* ZnF2 in Pbcn: r²SCAN+rVV10 heat of formation -2.62 eV per atom; vs expt.: ZnF2 (P42/mnm): formation enthalpy = -764.4 kJ/mol (298 K, fluorine bomb calorimetry)
* WMo3 in Fm-3m, (331) surface: LDA vacuum work function 4.53 eV
* Zn6VO4(PO4)3 in P1, #1: HSE06 heat of formation -2.07 eV per atom
* AgAlSiSe4 in I-4, #82, (1 0 1) surface plane: r²SCAN+rVV10 surface formation energy 0.59 J/m²